Calculated properties

crystal	case	functional	remark	result
hydrogen at the coincidence-lattice interface of ruthenium (0001) with the nitrogen-terminated (111) face of TiN	areal solute density 1/1.01 nm⁻², commensurate 16:13 surface cells, θ = 13.9°, ε(TiN) = 0.3%, 0.3%	RPBE	the same calculation in r2SCAN missed its lab check; an idealized interface, with no sites tried inside the TiN	effect of solute on work of separation, per solute atom, Rice-Wang (positive = cohesion-enhancing, negative = embrittling), Ru-side fracture surface carrying the solute -0.96 eV
interstitial N at the metastable form of the coincidence interface of Al-terminated θ-CuAl2(001) with N-terminated WC-type TaN(0001)	areal solute density 1/1.08 nm⁻², commensurate 3:15 surface cells, θ = 15°, ε(TaN) = 0.1%, -3.7%	r2SCAN	this method missed its lab check; an idealized interface, with no sites tried inside the TaN; the clean interface may be only metastable; a lower structure may exist; the fracture surfaces are metastable; the conductor would break within itself first	Rice-Wang ΔW_sep per solute, solute retained on the cleaved TaN surface (< 0 embrittling) 2.35 eV; ΔW_sep (solute on the TaN fracture surface) 0.35 J m-2
interstitial C at the coincidence interface of Al-terminated θ-CuAl2(001) with TiN(001)	areal solute density 1/0.72 nm⁻², commensurate 1:4 surface cells, θ = 0°, ε(TiN) = 0.3%, 0.3%	r2SCAN	this method missed its lab check; an idealized interface, with no sites tried inside the TiN	Rice-Wang ΔW_sep per solute, solute retained on the cleaved CuAl2 surface (< 0 embrittling) -0.16 eV; ΔW_sep (solute on the CuAl2 fracture surface) -0.04 J m-2
fcc Rh Σ9 (114)[1-10] symmetrical tilt grain boundary with H impurity	1 solute atom per 1.23 nm²	RPBE	only its sign in r2SCAN was checked against measurements; the fracture surfaces are metastable	Rice-Wang strengthening energy per solute atom (positive = strengthening, negative = embrittling), solute in its most stable site on either fracture surface -0.65 eV
substitutional S on the Si site at the Σ3 (112)[1-10] symmetric tilt grain boundary in CoSi2 (fluorite structure)	1 solute atom per 1.04 nm²	r2SCAN	not checked against measurements; may not be fully relaxed; the fracture surfaces are metastable	Rice-Wang strengthening energy per solute atom (positive = strengthening, negative = embrittling), solute in its most stable site on either fracture surface -1.77 eV; Δ(2γ_int), solute at its most stable site on either fracture surface -0.27 J m-2; E_seg^FS (substitutional in bulk CoSi2 → lowest-energy site on either fracture surface, negative = bound) -1.99 eV
F in an interstitial site at the commensurate MoSi2(110)/TiN(111) interface, MoSi2 in its tetragonal form and TiN with Ti termination	areal solute density 1/0.71 nm⁻², commensurate 4:9 surface cells, θ = 0.1°, ε(TiN) = 0.9%, 0.6%	RPBE	the same calculation in r2SCAN missed its lab check; an idealized interface, with no sites tried inside the TiN; the conductor would break within itself first	Rice-Wang ΔW_sep per solute, solute retained on the cleaved MoSi2 surface (< 0 embrittling) -2.49 eV
O segregant at the Σ11 (332)[1-10] STGB in fcc Cu	1 solute atom per 1.20 nm²	PBEsol	only its sign in r2SCAN was checked against measurements	Rice-Wang embrittlement energy per solute atom, signed negative for embrittlers and positive for cohesion enhancers, solute not redistributed after cleavage -0.93 eV
Re at the coincidence interface of Mo(110) with Ta-terminated WC-type TaN(0001)	one solute atom per 1.05 nm², matched at 15:14 surface cells, rotated by 0.4°, TaN strained by 1.4% and -0.7%	PBEsol	the same calculation in r2SCAN missed its lab check; an idealized interface, with no sites tried inside the TaN	Rice-Wang ΔW_sep per solute, solute retained on the cleaved TaN surface (< 0 embrittling) 1.47 eV
interstitial H at the coincidence interface of Pnma NiSi(010) with Ta-terminated WC-type TaN(0001)	areal solute density 1/1.42 nm⁻², commensurate 5:19 surface cells, θ = 7.4°, ε(TaN) = 3.5%, -3%	r2SCAN	this method missed its lab check; an idealized interface, with no sites tried inside the TaN; the host has moments that may be an artifact; the conductor would break within itself first	Rice-Wang ΔW_sep per solute, solute retained on the cleaved TaN surface (< 0 embrittling) -1.22 eV; ΔW_sep (solute on the TaN fracture surface) -0.14 J m-2
interstitial F at the Σ9 (221)[1-10] symmetric tilt grain boundary in CsCl-type RuAl	1 solute atom per 0.80 nm²	PBEsol	not checked against measurements	Rice-Wang strengthening energy per solute atom (positive = strengthening, negative = embrittling), solute in its most stable site on either fracture surface -2.53 eV
Al3Sc(111)/WC-type TaN(0001) CSL heterointerface (Ta-terminated TaN) with interstitial F	areal solute density 1/0.87 nm⁻², commensurate 1:4 surface cells, θ = 0°, ε(TaN) = -1.6%, -1.6%	RPBE	the same calculation in r2SCAN missed its lab check; an idealized interface, with no sites tried inside the TaN; the conductor would break within itself first	Rice-Wang ΔW_sep per solute, solute retained on the cleaved TaN surface (< 0 embrittling) -2.55 eV
Mo(Zr) Σ3 (112)/[1-10] symmetric tilt grain boundary, bcc Mo host with Zr at the boundary	1 solute atom per 0.73 nm²	RPBE	only its sign in r2SCAN was checked against measurements	Rice-Wang strengthening energy per solute atom (positive = strengthening, negative = embrittling), solute in its most stable site on either fracture surface -0.84 eV